First-principles data

compound	symmetry	system	functional	result
CIn₂KSb	No. 99	-	MACE-MPA-0 (machine-learned potential)	average volume per atom 29 Å^3/atom
BeZnS₂ (beryllium zinc sulfide)	No. 156	ε_biax = -3% in the (0001) plane	PBE	softest optical mode frequency at q = 0 (negative if unstable) 112.9 cm-1; average ε∞ 5.649